Calculated properties

Formula  Symmetry  Method  Computed band gap [eV]
rhombohedral ordered Mg0.8Zn0.2Se  R3m  r²SCAN+rVV10  2.54
double perovskite TaInBa2O6  -  HSE06  5.95
In2HfI6  R-3  HSE06  2.47
orthorhombic AgYSe2  P2_12_12_1  r²SCAN+rVV10  1.50